First-principles data

Q: What does r2SCAN+rVV10//rev-vdW-DF2 give for the reaction Mo(PhMe)2* → Mo(PhMe)* + PhMe* on Mo(110) precovered with 9.1 NH per nm² (supercell area of 1.75 nm²) (remark: the same calculation in rev-vdW-DF2 missed its lab check on clean surfaces' barriers; the layer has a lower arrangement that the search missed; the path may rise further; any barrier to entering the layer is left out; only an estimate, as no saddle converged)?
A: The energy of the transition state relative to the gas-phase reactant is -0.54 eV.